Calculated properties

the gas-phase dissociative ionization e⁻ + PbBr3 → PbBr2⁺ + Br + 2 e⁻
functional: r2SCAN-D4//ωB97X-D3(BJ)
remark: not checked against measurements
thermochemical threshold E_th(0 K): 10.31 eV

gaseous AlH(N(CH3)2)2
functional: PBE0-D3(BJ)
μ_D: 0.84 D
HOMO energy: -5.96 eV
theoretical HOMO-LUMO gap (E_LUMO − E_HOMO): 5.72 eV
ZPVE: 450.6 kJ/mol
molar entropy in the standard state at 298 K: 410 J/(mol K)

Sr and Ge co-doped wurtzite GaN (8.33% and 8.33% of cation sites, respectively), single-domain, fully relaxed Ga40Sr4Ge4N48 supercell, one special quasi-random structure
functional: r2SCAN+rVV10
clamped-ion piezoelectric constant e33: -0.82 C/m²
ionic contribution to the piezoelectric coefficient e33: 1.62 C/m²
clamped-ion elastic stiffness C33: 413 GPa

gaseous PtOBr2⁺, cation of: dibromooxoplatinum
functional: ωB97M-V//ωB97X-D3(BJ)
multiplicity of the most stable spin state: 2

α-cristobalite SiO2(101) surface with 4.9 single silanol groups per nm², F atom (bonded to Al) of intact adsorbed AlF3, coverage = 0.61/nm2
functional: PBEsol ΔSCF on r2SCAN+rVV10 geometries
remark: not checked against measurements
F 1s core-level shift with respect to Al-bound F in gaseous AlF3: -2.05 eV

one adsorbed B atom on an Ir(111) substrate
functional: RPBE
remark: not checked against measurements
adatom adsorption energy, E_ads = E(slab+atom) − E(slab) − E(atom): -6.098 eV

Al substituting for Ni at the coincidence interface of NiAl(110) with bcc Ta(110), interfacial area of 0.70 nm² per antisite, 2:3 surface-cell matching, rotated 0°, strains of 0.1% and 0.1% applied to Ta
functional: RPBE
remark: the same calculation in r2SCAN missed its lab check; an idealized interface, with no sites tried inside the Ta; the conductor would break within itself first
Rice–Wang work-of-separation change per antisite atom with the antisite on the Ta fracture surface, negative if embrittling: -0.02 eV

initially unpassivated aluminum (111) surface with oxygen adsorbed to an areal density of 1.2 atoms/nm², reaction 1/2 O2(g) → O(surface), periodic surface cell, 0.83 nm² in area
functional: rev-vdW-DF2//r2SCAN+rVV10
remark: r2SCAN+rVV10 missed its lab check
avg. reaction energy, zero to current coverage: -4.39 eV

otherwise H-passivated Ge(110) surface, reaction H2S(g) → SH* + H* (dissociative adsorption) at two bonded surface atoms (bare Ge and bare Ge), slab model with a 1.36 nm² lateral cell
functional: transition-state theory on r2SCAN+rVV10
remark: this method missed its lab check on barriers
lg(r/s⁻¹) per free surface site, gas → TS, 1 Torr, 300 °C: 4.7
lg(r/s⁻¹) per free surface site, gas → TS, 1 Torr, 400 °C: 4.3
lg(r/s⁻¹) per free surface site, gas → TS, 1 Torr, 500 °C: 4.0
base-10 logarithm of the rate constant (s⁻¹) at 300 °C, with the adsorbed state as the initial state: 9.7
base-10 logarithm of the rate constant (s⁻¹) at 400 °C, with the adsorbed state as the initial state: 10.1
base-10 logarithm of the rate constant (s⁻¹) at 500 °C, with the adsorbed state as the initial state: 10.4

antipolar HfO2 (orthorhombic, Pbca, No. 61) with an overall Ce cation-site occupancy of 6.25% and dopants filling consecutive cation planes in sequence parallel to the polar phase's ac plane, unstrained Hf30Ce2O64 supercell
functional: r2SCAN+rVV10
remark: not checked against measurements
total energy difference with respect to the polar Pca2_1 polymorph: -16.5 meV per formula unit

gaseous SiHFI, name: fluoroiodosilyl radical
functional: ωB97X-D3(BJ)
Hirshfeld charge of the silicon atom: 0.30 e
Hirshfeld charge of the hydrogen atom: -0.05 e
Hirshfeld charge of the fluorine atom: -0.20 e
Hirshfeld charge of the iodine atom: -0.06 e
unpaired spin population on silicon from Hirshfeld analysis: 0.70
unpaired spin population on hydrogen from Hirshfeld analysis: 0.08

Ni + Au system (two neutral atoms in free space), energies in the center-of-mass system, collision at zero impact parameter, lowest state found
functional: scalar-relativistic ωB97M-V
remark: not checked against measurements
distance of closest approach r_0 at E = 1000 eV: 0.657 Å
distance of closest approach r_0 at E = 3000 eV: 0.4829 Å